[RPBE] Fe diffusion in fcc Al (bulk) (remark: the same calculation in r2SCAN missed its lab check): energy of the substitutional Fe above the most stable state of Fe there = 0.00 eV, energy of the pair of substitutional Fe and a vacancy on Al sites above the most stable state of Fe there = 0.63 eV, energy of the Fe interstitial or interstitialcy above the most stable state of Fe there = 1.12 eV